When the reaction O-H* + O-Ta(OEt)4* → (O)2Ta(OEt)3* + EtOH (later ligand exchange; following O-H* + Ta(OEt)5 → O-Ta(OEt)4* + EtOH; the grafted Ta is bonded to one O and one OH of the surface) on amorphous SiO2 with 4.1 OH per nm² (1.45 nm² cell) is calculated with r2SCAN+rVV10 (remark: this method missed its lab check on barriers; one patch of a glass that a learned potential made), the activation energy E$_a$ is 0.33 eV, the activation barrier for the reverse reaction, starting from the adsorbed products is 0.53 eV and the overall barrier E$_b$ (biggest climb from any state to a downstream state, up to and including desorption) is 1.03 eV.
When the reaction Si2Cl6(g) → SiCl3* + SiCl3* (dissociative adsorption) at the two atoms of one dimer (bare Ge and bare Ge) on otherwise H-covered Ge(001)-2×1 (2.56 nm² cell) is calculated with r2SCAN+rVV10 (remark: this method missed its lab check on barriers; a higher saddle may lie on the way; a lower path may exist; other bonds change too), the forward barrier from an intermediate state is 2.02 eV, the transition state energy with respect to the isolated reactants is 0.36 eV and the ΔE‡_rev is 2.78 eV.
When the etch step (*O)(*Si)(*SiH)SiH + HCl(g) → (*O)(*SiH)SiHCl + *SiH (HCl breaking the Si-Si back bond; O inserted in one of its back bonds) on silicon (100) surface in the 2×1 reconstruction with one hydrogen atom at each end of every dimer (simulation cell of 1.18 nm²) is calculated with HSE06-D3(BJ)//r2SCAN+rVV10 (remark: r2SCAN+rVV10 missed its lab check on barriers), the reaction barrier measured from the adsorbed initial state is 1.74 eV.